* SrCaNI in P-3m1: r²SCAN isotropic aggregate V_S 2.642 km/s, θ_D^el 298.7 K
* Ge2Si4V2W in C2/m: GGA-PBEsol D(E) averaged from about 0.2 eV below to about 0.2 eV above E_F 0.362 states/eV per atom